Computed values

We ran optB88-vdW on SrCaPI in #25 and found that its effective mass of electrons is 0.32 m₀.
We ran rev-vdW-DF2 on ZrSi$_2$O$_6$ in #5 and found that its effective mass of electrons is 0.57 m₀.
When ScB$_5$N$_6$ in #155 (at a pressure of 1 GPa) is calculated with DFT (LDA), the effective mass of electrons is 0.65 m₀.
We ran DFT-PBEsol on Sr2ZrHfO6 in Pmm2 (on the lattice of Sr2ZrTiO6) and found that its effective mass of electrons is 0.57 m₀.
When B$_2$NP in #187 is calculated with rev-vdW-DF2, the effective mass of electrons is 0.29 m₀.
We ran DFT-PBEsol on chalcopyrite beryllium silicon nitride (uniaxially strained by +1.6% along [001], zero transverse strain) and found that its effective mass of electrons is 0.38 m₀.
When Pb$_3$S$_2$Se in #63 is calculated with DFT-PBE, the effective mass of electrons is 0.15 m₀.
We ran MS2 on GeTeO$_4$ in #65 and found that its effective mass of electrons is 0.84 m₀.
When ordered Hf$_{0.5}$Zr$_{0.5}$O$_2$ in #125 is calculated with DFT-PBEsol, the effective mass of electrons is 0.80 m₀.
We ran DFT-PBEsol on SnSiO4 in C2/m (+2% biaxial strain in the (100) plane, other dimensions held) and found that its effective mass of electrons is 0.55 m₀.
We ran DFT-PBE on ordered Ge$_{0.5}$Si$_{0.5}$O$_2$ in #5 (uniaxially strained by +1.5% along [100], zero transverse strain) and found that its effective mass of electrons is 0.60 m₀.
We ran DFT-PBE on ordered In$_{0.5}$Al$_{0.5}$N in #156 and found that its effective mass of electrons is 0.13 m₀.
We ran DFT (r2SCAN) on YSc$_3$InN$_5$ in #8 (ε_[010] = +2.4%, uniaxial) and found that its effective mass of electrons is 0.41 m₀.
We ran PW91 on monoclinic sodium hydroxide (+2.25% (010) biaxial strain, out-of-plane dimension fixed) and found that its effective mass of electrons is 0.49 m₀.
When YScInN$_3$ in #44 (with the lattice vectors of YScGaN$_3$) is calculated with DFT (r2SCAN), the effective mass of electrons is 0.40 m₀.
When a two-dimensional structure of titanium dibromide (with the lattice vectors of ZrBr$_2$) is calculated with DFT-PBEsol (remark: doubtful: the gap is so narrow that the bands may be inverted), the effective mass of electrons is 1.15 m₀.